First-principles data

Formula	Symmetry	System	Method	Remark	Electron affinity χ [eV]
(110) InGaNAs surface	Pmc2_1, orthorhombic	16.4 Å thick layer	N12	-	4.44
(100) YSc2N3 surface	P2_1/m, monoclinic	5.6 Å thick layer	mTASK	-	0.52
Li6UO6	R-3m	(10-11) surface, 15.5 Å film	HSE06 hybrid DFT	-	1.59
Na4AgCl5	R-3m	(11-20) surface, 7.9 Å film	HSE06 hybrid DFT	-	2.08
(001) Na2Cu2ZrS4 surface	C2/m, monoclinic	6.5 Å thick layer	mBEEF	-	2.52
MgZn2S3	Imm2	(010) surface, 11.6 Å film	r2SCAN meta-GGA	-	3.50
(010) NaHClBr surface	Cm, monoclinic	8.8 Å thick layer	DFT (PBEsol)	-	2.15
(100) ordered Mg0.2Hg0.4Zn0.4Te surface	I-4m2, tetragonal	8.9 Å thick layer	HSEsol	-	3.85
RhTeCl	-	neutral Rh vacancy in a sheet, 36-atom cell	r2SCAN meta-GGA	doubtful	5.10
(11-20) NaLiZnTe2 surface	P3m1, trigonal	8.8 Å thick layer	r2SCAN meta-GGA	-	2.84
(101) alpha-sodium aluminium hydride surface	-	4.5 Å thick layer	HSE06 hybrid DFT	-	1.28
ordered MoSe0.5S1.5	Pm, monoclinic	nanosheet, 3L	r2SCAN+D3(BJ)	doubtful	5.05